formula	symmetry	system	functional	remark	result
NaAcPb2Se4	I-4m2	-	TASK	-	hole mass (harmonic mean over directions) 0.336 m_e
tetragonal Cs4RuO4	I4/m	-	DFT (r2SCAN)	not the ground state; doubtful	hole mass (harmonic mean over directions) 3.070 m_e
SnSiS2Se2	P1	-	HSE06+D3	-	hole mass (harmonic mean over directions) 0.530 m_e
rhombohedral SnGeSeTe	R3m	-	DFT-LDA	doubtful: the gap is so narrow that the bands may be inverted	hole mass (harmonic mean over directions) 0.215 m_e
MgAg2SiTe2S2	C2	-	DFT-LDA	doubtful	hole mass (harmonic mean over directions) 0.406 m_e
orthorhombic HfNAt	Pmmn	2D slab, 2L	SCAN+rVV10	-	hole mass (harmonic mean over directions) 0.214 m_e
NaLi2Ba3SbBi2	Amm2	-	DFT (PBEsol)	-	hole mass (harmonic mean over directions) 0.165 m_e; shear modulus (Hill average) 17.86 GPa; Young's modulus (Hill average) 44.30 GPa; highest zone-centre vibration of the computed cell 251.3 cm⁻¹; energy of mixing from Na3Ba3SbBi2 and Li3Ba3SbBi2 in the P-62m structure -1.238 meV/atom; Poisson's ratio (Hill average) 0.240
monoclinic Lu4Te3S3O	C2	-	DFT (r2SCAN)	-	hole mass (harmonic mean over directions) 0.406 m_e; median energy of the optical transitions 4.503 eV